DFT results

DFT-r2SCAN run on Sc6IrCo5 in Cmmm, +1.5% uniaxial strain along [001] finished: DOS within ~0.4 eV of E_F = 0.491 states/eV per atom, spin polarisation in the vicinity of the Fermi level = -13.80 %, maximum spin magnetic moment on a single atom = 1.170 μB
DFT-PBEsol run on Zr2Nb3CrN6 in P3m1, AFM, alternating (10-10) planes finished: DOS within ~0.4 eV of E_F = 0.464 states/eV per atom, maximum spin magnetic moment on a single atom = 1.840 μB, energy difference ΔE relative to the ferromagnetically initialised solution = 147.1 meV per Cr atom
DFT-PBEsol run on TiMo15 in Pm-3m (remark: doubtful) finished: DOS within ~0.4 eV of E_F = 0.528 states/eV per atom
DFT-r2SCAN run on Ta8NiC4S8 in R-3m finished: DOS within ~0.4 eV of E_F = 0.257 states/eV per atom, spin polarisation in the vicinity of the Fermi level = -14.37 %, maximum spin magnetic moment on a single atom = 1.175 μB